gaseous GeMe3Br, name: bromotrimethylgermane / binary-encounter-Bethe (BEB) theory on G0W0 levels//ωB97X-D3(BJ) (remark: not checked against measurements) / electron energy at the peak of the ionization cross section 66 eV
gaseous SbMe2(NEt2), name: (diethylamido)dimethylantimony / binary-encounter-Bethe (BEB) theory on Hartree-Fock orbitals with an ωB97M-V threshold (remark: not checked against measurements) / electron energy at the peak of the ionization cross section 70 eV
gaseous Te(OH), name: hydroxotellurium / binary-encounter-Bethe (BEB) theory on G0W0 levels//ωB97X-D3(BJ) (remark: not checked against measurements) / electron energy at the peak of the ionization cross section 62 eV
gaseous Zn(OH)(Me-amd), name: (N,N'-dimethylacetamidinato)(hydroxo)zinc / binary-encounter-Bethe (BEB) theory on G0W0 levels//ωB97X-D3(BJ) (remark: not checked against measurements) / electron energy at the peak of the ionization cross section 86 eV
gaseous GeH2(PMe3), name: dihydrido(trimethylphosphine)germanium / binary-encounter-Bethe (BEB) theory on G0W0 levels//ωB97X-D3(BJ) (remark: not checked against measurements) / electron energy at the peak of the ionization cross section 61 eV
gaseous GeFBr, name: bromofluorogermylene / binary-encounter-Bethe (BEB) theory on G0W0 levels//ωB97X-D3(BJ) (remark: not checked against measurements) / electron energy at the peak of the ionization cross section 69 eV
gaseous SnCl(NH2)3, name: triamidochlorotin / binary-encounter-Bethe (BEB) theory on G0W0 levels//ωB97X-D3(BJ) (remark: not checked against measurements) / electron energy at the peak of the ionization cross section 72 eV
gaseous PhNO2, name: nitrobenzene / binary-encounter-Bethe (BEB) theory on G0W0 levels//ωB97X-D3(BJ) (remark: not checked against measurements) / electron energy at the peak of the ionization cross section 82 eV
gaseous IF, name: iodine monofluoride / binary-encounter-Bethe (BEB) theory on G0W0 levels//ωB97X-D3(BJ) (remark: not checked against measurements) / electron energy at the peak of the ionization cross section 72 eV
gaseous SnFI, name: fluoroiodotin / binary-encounter-Bethe (BEB) theory on G0W0 levels//ωB97X-D3(BJ) (remark: not checked against measurements) / electron energy at the peak of the ionization cross section 60 eV
gaseous GeMe3(NMe2), name: (dimethylamino)trimethylgermane / binary-encounter-Bethe (BEB) theory on G0W0 levels//ωB97X-D3(BJ) (remark: not checked against measurements) / electron energy at the peak of the ionization cross section 70 eV
gaseous GaCp3, name: tris(cyclopentadienyl)gallium / binary-encounter-Bethe (BEB) theory on G0W0 levels//ωB97X-D3(BJ) (remark: not checked against measurements) / electron energy at the peak of the ionization cross section 70 eV
gaseous Al(SiH3)2, name: bis(silyl)aluminium / binary-encounter-Bethe (BEB) theory on G0W0 levels//ωB97X-D3(BJ) (remark: not checked against measurements) / electron energy at the peak of the ionization cross section 52 eV
gaseous Ga(OAc)2, name: bis(acetato)gallium / binary-encounter-Bethe (BEB) theory on G0W0 levels//ωB97X-D3(BJ) (remark: not checked against measurements) / electron energy at the peak of the ionization cross section 88 eV
gaseous SiHF2Cl, name: chlorodifluorosilane / binary-encounter-Bethe (BEB) theory on G0W0 levels//ωB97X-D3(BJ) (remark: not checked against measurements) / electron energy at the peak of the ionization cross section 89 eV
gaseous Si2F6, name: hexafluorodisilane / binary-encounter-Bethe (BEB) theory on G0W0 levels//ωB97X-D3(BJ) (remark: not checked against measurements) / electron energy at the peak of the ionization cross section 114 eV